DFT results

MgTiNi2Bi2 (space group R3m), (11-20) surface, 6.4 Å film by PW91 (remark: doubtful: it includes the strain energy of another functional's geometry) => surface energy 0.99 J/m2
hexagonal Na3Sb (space group P63/mmc), Ge substituting for Sb, 1 in 6 by r²SCAN => lattice constant a 5.296 Å, lattice constant c 9.505 Å, mean distance from the doped site to its 11 nearest neighbours 3.251 Å, change in volume per atom -1.164 %
RbNa2BO3 (space group Pmmn), Si substituting for B, 1 in 4 by RPBE => net spin moment of the cell 1 μB, largest spin moment on one atom 0.455 μB
L12-ordered Fe₃Pt, (111) slab, film thickness 8.6 Å by revPBE (remark: doubtful: it includes the strain energy of another functional's geometry) => surface energy 1.72 J/m2
Li2 Si3 Zn1 (space group P3m1, no. 156), (11-20) slab, film thickness 4.1 Å by PBE => ionization potential 3.74 eV
3C-SiC, N_C, 1 out of 27 by r²SCAN => substitution energy -0.46 eV
Ca2 Mn3 O8 (space group C2/m, no. 12), Sb_Mn (site 2 of 2), 1 out of 6 by AM05 => net spin moment of the cell 14 μB, largest spin moment on one atom 2.678 μB
ordered In₀.₃Ga₀.₅Al₀.₂Sb (space group Pm, no. 6) by PET-OMAD-S (machine-learned potential) => bulk modulus 47 GPa